Compound & Space group & Case & Theory & Remark & Result \\
\hline
hydroxylated monoclinic HfO2(001), with 7.6 bridging OH per nm² & - & band of the O-H stretch of OH bonded to two Hf (2 modes per cell) at the reacting site after the step O-H* + O-HfCl3* → (O)2HfCl2* + HCl (earlier: HfCl4 binds at O-H and loses Cl as HCl; one surface proton had also moved), 1.1 nm² cell & r2SCAN+rVV10 & such values missed their lab check in r2SCAN+rVV10; the product may have lower forms & ν̃_harm of the band's lowest-wavenumber component 3813 cm⁻¹; harmonic vibrational frequency of the band's highest mode 3828 cm⁻¹ \\
Ru(C2H5)Cp(CO)2 adsorbed on Ru(0001) precovered with 7.5 O per nm² & - & supercell area of 1.59 nm² & r2SCAN+rVV10//rev-vdW-DF2 & the same calculation in rev-vdW-DF2 missed its lab check on clean surfaces; an adsorbed state may be short-lived & energy of adsorption (negative = exothermic) -2.54 eV; adsorption energy relative to that on the clean surface (positive = destabilized) 0.77 eV \\
TaB2 & P6/mmm & K migration by the vacancy mechanism, on Ta's site, paired with a vacancy of Ta & optB86b-vdW on r2SCAN geometries & the same calculation in r2SCAN missed its lab check & Q at fixed vacancy concentration 6.35 eV \\
a shorted capacitor of wurtzite Al0.67Sc0.33N (0001) between Ti-ended TiN(111) electrodes & - & 8 cation planes thick, ordered alloy with zigzag chains of the rarer cation, rock-salt TiN strained to fit the film, abrupt single-domain model, with Al in place of all the outermost cations at its top interface, polarized toward the top interface, at the interface that the polarization points away from & r2SCAN+rVV10 & not checked against measurements; the electrode is strained by up to 5.6% & areal number density of film N to electrode Ti contacts 25.3 per nm²; length of the shortest contact between nitrogen in the film and titanium in the electrode 2.22 Å; mean contact distance d(N_film–Ti_electrode) 2.30 Å; areal number density of film Al to electrode Ti contacts 14.5 per nm²; length of the shortest contact between aluminum in the film and titanium in the electrode 2.63 Å; mean contact distance d(Al_film–Ti_electrode) 2.87 Å \\
Si$_{2}$Cl$_{6}$* → SiCl$_{2}$SiCl$_{3}$* + Cl* step on a CoSi(100) slab with Co/Si termination and 2.6 acac per nm² already adsorbed & - & 1.56 nm² cell, acac: acetylacetonate & RPBE//rev-vdW-DF2 & getting through the layer probably has a higher barrier; it binds differently on the clean surface; the clean surface's cell may differ in width & change in apparent activation energy relative to the clean surface, both measured from the gas phase 2.20 eV \\
amorphous InGaZnO$_{4}$ with a low mass density of 4.75 g cm⁻³ & - & Zn atom (neighbours O at 1.90, 1.94, 2.01 and 2.04 Å; nearest metal In at 3.08 Å; 3.99 Å from the defect) at an O vacancy holding one H (charge 0; as H on metal; the missing O was bonded to 3 In; nearest metals In at 2.3 Å, In at 2.3 Å, In at 3.0 Å, Zn at 3.2 Å and Ga at 3.2 Å) & LAK on r2SCAN geometries & not checked against measurements; a learned potential made the glass; the isotropic part lacks core polarization; this form is never the stable one in HSE06 & ⁶⁷Zn isotropic hf coupling 2.7 MHz; smallest-magnitude ⁶⁷Zn A-tensor principal component 1.8 MHz; ⁶⁷Zn hyperfine tensor eigenvalue of second-largest magnitude 2.4 MHz; ⁶⁷Zn hyperfine tensor eigenvalue of greatest magnitude 4.0 MHz \\
amorphous InGaZnO_x (In/Ga/Zn molar ratio 1/2/1) & - & H atom (neighbours Ga at 1.56 Å (which has 3 O), Zn at 2.21 Å (3 O); nearest O at 2.59 and 2.72 Å) at interstitial H (charge -1; as H on metal; nearest metals Ga at 1.6 Å, Zn at 2.2 Å, Zn at 2.6 Å, Ga at 3.1 Å and Ga at 3.2 Å) & LAK on r2SCAN geometries & such values missed their lab check, which had only other elements; a learned potential made the glass; usually not the lowest form at this charge; includes a lasting rearrangement of the glass & ²H quadrupole coupling C_Q (eQV_zz/h) 0.076 MHz; EFG asymmetry parameter η 0.16 \\
m-zirconium dioxide & - & pair made of Zr-site La and Zr-site Y, charge -1, spin 1/2, about C1 symmetry, nucleus: Zr with 7 O at 2.04 to 2.34 Å, 4.02 Å from the atom with the most spin & hybrid DFT (HSE06) & this charge is never the stable one; the isotropic part lacks core polarization & ⁹¹Zr anisotropic hyperfine coupling constant b (A∥ = a + 2b) -3.80 MHz \\
α-cristobalite SiO$_{2}$(101) with a single-silanol density of 4.9 nm⁻² & - & band of the Si-O stretch of OH bonded to Si (mixed with the bend of OH bonded to Si; motion of the slab's own bonds; the higher in wavenumber of 2 such; 6 modes per cell) at the reacting site before the step O-HfCl3* + Me2NNH2 → O-HfCl2(NHNMe2)* + HCl (earlier: HfCl4 binds at O-H and loses Cl as HCl), 1.6 nm² surface cell & DFT (PBEsol) & not checked against measurements; rough, from few k-points & IR intensity per cell summed over both in-plane directions 480 km/mol \\
amorphous SiOₓ with x = 1.5 (modelled as Si44O66) & - & reaction Si-O + HCl → Si-Cl + H-O of one molecule with one Si-O bond, at one 1.63 Å bond picked as typical, with the attacked Si bonded to 3 O and 1 Si, and the leaving O to 2 Si at an angle of 146° to the bond & PBE0-D3(BJ) on r2SCAN+rVV10 geometries & the same calculation in r2SCAN+rVV10 missed its lab check on reaction energies; the glass is a bond-switching model; the attacked bond doesn't fully break & energy of reaction from the separated gas molecule and glass, negative when energetically favored 1.13 eV \\
polar orthorhombic Hf$_{0.5}$Zr$_{0.5}$O$_{2}$ (space group 29) with cation-site Tm at 6.25% and compensating O vacancies on 1.56% of the O sublattice & - & σ = 0, Hf$_{15}$Zr$_{15}$Tm$_{2}$O$_{63}$ SQS (one configuration), monodomain, direction 1 = longest axis, direction 3 = +P defined from the fluorite structure & DFT (r2SCAN) & not checked against measurements & piezoelectric tensor component d$_{33}$ -1.6 pm/V; piezoelectric tensor component d$_{31}$ -2.8 pm/V; piezoelectric tensor component d$_{32}$ -2.4 pm/V; piezoelectric tensor component d$_{15}$ -3.0 pm/V; piezoelectric tensor component d$_{24}$ 7.6 pm/V; clamped-film piezoelectric coefficient d33,f along c -3.18 pm/V \\
4H-silicon carbide & P6$_{3}$mc & Si-site Er, 4H polytype, quasi-cubic Si site, q = +1, spin moment 2 μ$_{B}$ & PBEsol (partly with r2SCAN force constants) + T-matrix & not checked against measurements; the defect's scattering is probably a little low; a charged defect's resonance can depend on the cell's size; leaves out scattering by the defect's spin or reorientation; rough, as its electronic state depends on the k-points; sensitive to a small gap between the defect's levels & lowest phonon scattering resonance frequency (sharp or broad) from phase-shift analysis 2.4 THz \\